crystal	space group	functional	remark	enthalpy of mixing ΔH$_{mix}$ from the P$\bar{4}$m2 end members Zr$_5$Pt$_3$ and Zr$_5$Ni$_3$ [meV/atom]
Zr$_5$NiPt$_2$	P$\bar{4}$m2, #115	HSE06	doubtful: it includes the strain energy of another functional's geometry	-22.03